Compound; Symmetry; Case; Functional; Remark; Substitution energy [eV]
In₅AlN₅As; P1; Cd_In defect (site 3 of 5), 1 in 10; HSE06; doubtful: it includes the strain energy of another functional's geometry; 0.80
Ag₂HgSnS₂Se₂; C2; Br_S defect, 1 in 8; MACE-MPA-0 (machine-learned potential); -; -0.49
KNaCuAs; P2₁/m; Ag_Cu defect, 1 in 8; HSE06; doubtful: it includes the strain energy of another functional's geometry; 0.07
BaLa₂ZnS₅; I4/mcm; Hf_La defect, 1 in 8; PBEsol; -; 2.83
In₃NP₂; I4̄m2; Te_P defect, 1 in 10; MACE-MPA-0 (machine-learned potential); -; 0.07
Sc₂Rh₅ZnB₂; P4/mbm; Ga_B defect, 1 in 8; r2SCAN; -; 1.14
Pt₄AgTe₈; I4̄m2; Cl_Te defect (4-fold site), 1 in 16; PBEsol; -; 0.14
Ba₈RhAu₄; R3̄m; In_Au defect (site 1 of 2), 1 in 8; SOGGA; doubtful: it includes the strain energy of another functional's geometry; 0.86
MnCo2Ge; Fm-3m; Zn substituting for Ge, 1 in 8; PBEsol; -; 0.68
MoP₂; Cmc2₁; Pt_Mo defect, 1 in 12; OFR2; doubtful: it includes the strain energy of another functional's geometry; 2.10
Ca₃SiO₅; P6₃mc; Cl_O defect (site 3 of 3), 1 in 20; SevenNet-l3i5+D3(BJ) (machine-learned potential); -; 4.35
cinnabar-type HgSe; -; Ni_Hg defect, 1 in 12; mBEEF; doubtful: it includes the strain energy of another functional's geometry; 1.17
ordered Ta₀.₂₅Nb₀.₇₅P; Cm; W_Ta defect (site 2 of 2), 1 in 4; PET-MAD-S 1.6 (machine-learned potential); -; 1.33
GaS; R3̄m; Ge_S defect, 1 in 14; rVV10; -; 2.77
NbSnS₂Se₂; P3̄m1; Bi_Sn defect, 1 in 4; r2SCAN+SOC; doubtful: it includes the strain energy of another functional's geometry; 1.76
Mg₄Rh₇As₆; Im3̄m; Cu_Mg defect, 1 in 8; AM05; doubtful: it includes the strain energy of another functional's geometry; 1.62
PdNiGe; P4/nmm; Ag substituting for Ge, 1 in 8; PET-OMat-S (machine-learned potential); -; 2.07
ordered ScSe₀.₇₅S₀.₂₅; Cmmm; B_Se defect (site 2 of 2), 1 in 12; PBEsol; -; 1.66
BaSi2; C2/m; Ge substituting for Si (site 2 of 2), 1 in 16; PBEsol; -; -0.15
ordered Si₃.₅Ge₁.₅C₂; P1; N_C defect (site 1 of 4), 1 in 8; PBEsol; -; -1.10
SrPtAu₁₁; P1̄; Pd_Au defect (next to 11 Au, 1 Pt and 1 Sr), 1 in 22; MS-B86bl; doubtful: it includes the strain energy of another functional's geometry; -0.07
PtPd3Te8; C2/m; Br substituting for Te (site 2 of 3), 1 in 24; r2SCAN-L; doubtful: it includes the strain energy of another functional's geometry; -0.15
Ga7AlP2Sb6; Cm; Sn substituting for Ga (site 4 of 7), 1 in 21; PET-OMat-S+D3(BJ) (machine-learned potential); -; 0.55
In4P3As; P3m1; Si substituting for As (site 1 of 2), 1 in 6; r2SCAN; -; 1.79